First-principles data

Si dangling bond (backed by three O) near the interface of SiO2 on Si(001) under 1.5% biaxial compression, 3.3 Å into the amorphous SiO2 from interface 2 by HSE (remark: one site in one model; one charge is only metastable; this method missed its lab check) → ε(+1/0) − E_VBM, Si -0.01 eV, trap level depth Ec − Et for the +1/0 transition, relative to Ec of silicon 0.96 eV, defect level (+1/0) above EV of a-SiO2 3.98 eV, trap depth below the conduction band of amorphous SiO2, +1/0 transition 3.49 eV, ε(0/-1) − E_VBM, Si 1.40 eV, trap level depth Ec − Et for the 0/-1 transition, relative to Ec of silicon -0.45 eV